First-principles data

Crystal  Symmetry  System  Theory  Remark  Result
monoclinic NaLi3Be2S4  Cm, #8  -  HISS  -  calculated E_g 5.62 eV
Hf2FePd9  P-3m1  -  HSE  not the ground state  DOS near E_F (about ±0.4 eV) 0.163 states/eV per atom; spin polarization ratio near the Fermi energy -4.71 %; largest on-site spin moment 3.963 μ_B; enthalpy of mixing ΔH_mix from the Pm-3m end members FePd3 and HfPd3 -23.37 meV per atom
SrCa3Mg6Ga2  R3m  -  GGA-PBEsol  -  cell volume per atom 25.8 Å^3/atom
rhombohedral Hf2AlC  R3m, #160  -  HSE12  -  DOS near E_F (about ±0.2 eV) 0.185 states/eV per atom; average v_F 7.679 10⁵ m/s
tetragonal MgIn2S4  I-4, #82  -  GGA-PBEsol  -  orientationally averaged electronic relative permittivity ε_r,∞ 5.565; directionally averaged long-wavelength refractive index 2.359; birefringence n_∥ − n_⊥ relative to the optic axis 0.051
In4NAs3  P3m1  at 3 GPa  HSE  -  DOS near E_F (about ±0.2 eV) 0.050 states/eV per atom
tetragonal LaRu2Ga2C  P4/mmm, #123  -  PET-OMAD-S (machine-learned potential)  -  softest optical mode frequency at q = 0 (negative if unstable) -51.51 cm-1
CaPdAl6  P4/mmm  -  MACE-MPA-0 (machine-learned potential)  -  cell volume per atom 19.5 Å^3/atom